Computed values

formula, space group, functional, remark, result
GaPS2Se2, P1, r2SCAN+D3(BJ)-ATM, doubtful: it includes the strain energy of another functional's geometry, E_form -0.47 eV per atom
Ca2InSn, P4/mmm, rVV10, doubtful, avg. Fermi velocity vF 6.439 10⁵ m/s